According to HSE06, La3YLu2O9 in P3m1 has a calculated smallest valence-to-conduction band gap at the same k-point of 5.489 eV. According to MN12-SX, InGa5P3As3 in Pmm2 has a calculated smallest valence-to-conduction band gap at the same k-point of 1.494 eV. At the rVV10 level, C7H5Br2NO2 in P-1 (+3% uniaxial strain along [001], other dimensions held) shows a calculated smallest valence-to-conduction band gap at the same k-point of 2.674 eV. According to HSE06+D3(BJ), ZnSeO4 in I41/a (+1.5% uniaxial strain along [100]) has a calculated smallest valence-to-conduction band gap at the same k-point of 4.270 eV and a median energy of optical transitions of 11.31 eV. At the DD-PBE0 level, C14H14N4O4 in P-1 (biaxially strained by +4.5% in the (100) plane, cell otherwise fixed) shows a calculated smallest valence-to-conduction band gap at the same k-point of 5.196 eV. According to B3PW91, BeCd4S5 in I-4 ((001) biaxial strain, ε = +2.25%) has a calculated smallest valence-to-conduction band gap at the same k-point of 2.767 eV. According to HSE06, Cd3Mg3TeS3Se2 in Cm has a calculated smallest valence-to-conduction band gap at the same k-point of 2.125 eV. According to HSE06, SnFBr in P2_1/m has a calculated smallest valence-to-conduction band gap at the same k-point of 3.020 eV and a direction-averaged hole mass m_h (harmonic mean) of 0.466 m0. At the LC-ωPBE level, lead pyrophosphate (Pb2P2O7) in C2/m shows a calculated smallest valence-to-conduction band gap at the same k-point of 9.537 eV and a median energy of optical transitions of 15.91 eV. At the SCAN+rVV10 level, Pb2GeSiP4 in I-4 (remark: doubtful: the gap is so narrow that the bands may be crossed or inverted) shows a calculated smallest valence-to-conduction band gap at the same k-point of 0.474 eV. At the CAM-B3LYP level, Pt5PdS12 in C2/m shows a calculated smallest valence-to-conduction band gap at the same k-point of 3.789 eV. At the HISS+SOC level, lithium hexafluorohafnate (Li2HfF6) in P-31m (external pressure of 6 GPa) shows a calculated smallest valence-to-conduction band gap at the same k-point of 11.27 eV.